Computed values

Within ωB97M-V//ωB97X-D3(BJ), gaseous InMe2(iPr-amd) (name: (N,N'-diisopropylacetamidinato)dimethylindium) (remark: the ion is at best metastable) is found to have an excess-electron orbital RMS radius, rearranged anion of 2.2 Å.